| Crystal | Symmetry | Case | Functional | Remark | Result |
|---|---|---|---|---|---|
| the gas-phase reaction CoCp(CO)2 + Si(OCH3)(OSiH3)3 → Co(CH3O)(CO)2 + Si(OSiH3)3(cyclo[CHCHCHCHCH]) | - | second reactant: a molecular model of a methoxy group; surface modeled: silica | ωB97X-D3(BJ) | - | ΔS of reaction at 1 bar and 298 K 27.3 J/(mol K); vibrational zero-point term in ΔrH -11.6 kJ mol⁻¹ |
| ordered Hf0.5Zr0.5O2 | #7 | defect pair of W substituting for Hf and the O self-interstitial, polar orthorhombic phase, Hf and Zr in alternate (001) planes, charge -1, spin 1/2, about C1 symmetry, nucleus: Hf with 7 O at 2.07 to 2.26 Å, 3.6 Å from the atom with the most spin | r2SCAN on HSE06 geometries | hardly checked against measurements for such a metal; the isotropic part lacks core polarization | isotropic component of the ¹⁷⁷Hf hyperfine tensor 9.26 MHz; dipolar ¹⁷⁷Hf hyperfine coupling constant T (A∥ = a_iso + 2T) 0.51 MHz |